DFT results

crystal  space group  method  range-separation parameter of the model dielectric function [Å⁻¹]
Cs2TlBiCl6  Fm-3m  a fit to the RPA's screening (on r2SCAN's bands)  1.12
Li2Si6O13  P-1  a fit to the RPA's screening (on r2SCAN's bands)  1.33
RbSeO2F  P3_1  a fit to the RPA's screening (on r2SCAN's bands)  1.32
K2LiAlP2  Ibam  a fit to the RPA's screening (on r2SCAN's bands)  1.17
AlAsSe3  Cmc2_1  a fit to the RPA's screening (on r2SCAN's bands)  1.18
Li2B3N3I2  P321  a fit to the RPA's screening (on r2SCAN's bands)  1.21
Zn3AsBr3  Pm  a fit to the RPA's screening (on r2SCAN's bands)  1.17
elpasolite Cs2NaBiCl6  -  a fit to the RPA's screening (on r2SCAN's bands)  1.22
orthorhombic LiInS2  -  a fit to the RPA's screening (on r2SCAN's bands)  1.19
NaAgI2  Pmn21  a fit to the RPA's screening (on r2SCAN's bands)  1.10
Na2PtH6  Fm-3m  a fit to the RPA's screening (on r2SCAN's bands)  1.21
Mg9Se8I2  R-3m  a fit to the RPA's screening (on r2SCAN's bands)  1.22
K2LiBP2  Immm  a fit to the RPA's screening (on r2SCAN's bands)  1.11
Na2GeSe3  Cmc2_1  a fit to the RPA's screening (on r2SCAN's bands)  1.09
KSnSb  P6_3mc  a fit to the RPA's screening (on r2SCAN's bands)  1.08
PbBrCl3  C2/m  a fit to the RPA's screening (on r2SCAN's bands)  1.19